Y2BaTe4 (I-42d, no. 122), (110) slab by r²SCAN+rVV10 (remark: may be polar) => specific surface energy 0.61 J/m²
C54 TiGe2 (Fddd, no. 70), (311) slab by DFT-LDA => specific surface energy 1.61 J/m²